HZO (HfZrO₄) in Pc, Au substituting for Hf, overall spin moment 0 μB when the defect charge is -3, 1 μB when it is -4 by DD-r²SCAN (remark: it has rearranged away from the named sites; one charge is never the lowest (negative U); the host also self-traps holes; from an extrapolated curve; such barriers missed their lab check, and real ones can be far lower) → Marcus hole-capture barrier, q = -4 2.46 eV